Computed values

compound	case	theory	remark	activation energy in the easiest direction minus the bulk's [eV]	activation energy in the easiest direction minus the bulk's, plus the segregation energy [eV]
Re diffusion along the Mo(110)/Ti-terminated TiN(111) coincidence interface	near-coincidence 14:13 cell, rotated through 0.8°, TiN layer under 0.2% and -2.7% in-plane strain	DFT-PBEsol	the same calculation in r2SCAN missed its lab check; an idealized interface; may depend on the cell's width	-0.17	-0.47
iron diffusion along the CSL heterointerface of Cu(111) and β-phase Si$_{3}$N$_{4}$(0001)	near-coincidence 9:1 cell, rotated through 0°, Si$_{3}$N$_{4}$ layer under -0.3% and -0.3% in-plane strain	DFT (r2SCAN)	this method missed its lab check; an idealized interface; may depend on the cell's width	0.07	-0.46